First-principles data

| formula | symmetry | case | theory | result |
|---|---|---|---|---|
| MoCo3Pt4 | I4/mmm | - | LAK | magnetization M 0.95 μ_B/atom |
| Li2NaTa3O9 | P-3m1 | - | r²SCAN | conduction-band effective mass 0.44 m_e |
| B4NP2As | P3m1 | at a pressure of 7.5 GPa | GFN1-xTB (tight binding) | calculated VBM–CBM gap 0.00 eV |
| C8H4N2S2 | P21/c | - | SG4 | calculated VBM–CBM gap 2.87 eV |
| CoCu3 | I4/mmm | - | LDA | MAE density (easy axis if positive) 0.282 MJ/m³; mL (most magnetic element) 0.091 Bohr magnetons; Poisson's ratio (Voigt–Reuss–Hill average) 0.335; polycrystalline longitudinal elastic wave velocity vl 5.586 km s⁻¹; vt (polycrystal) 2.781 km s⁻¹; Debye temperature from elastic constants 421.9 K |
| LiS2 | Pa-3 | - | r2SCAN+D4 | DOS near EF (about ±0.4 eV) 0.882 states/eV per atom |
| HfFe4Al8 | I4/mmm | at a pressure of 7.5 GPa | HSE | DOS near EF (about ±0.4 eV) 0.295 states/eV per atom; spin polarisation in the vicinity of the Fermi level -8.89 %; largest atomic spin magnetic moment 2.257 Bohr magnetons |
| InGa2 | I4/mmm | - | r²SCAN | enthalpy of formation 0.12 eV atom⁻¹ |